Ba3SrGa3 [P6_3/mmc] by r²SCAN => 450 nm reflectance 51 %, 550 nm reflectance 51 %, 633 nm reflectance 50 %, 650 nm reflectance 51 %
KLiCuF6 [C2/m] by r²SCAN => largest spin magnetic moment in an atom-centered sphere 0.57 μB, energy of the most stable non-altermagnetic spin configuration with respect to the most stable altermagnetic one -0.2 meV per magnetic atom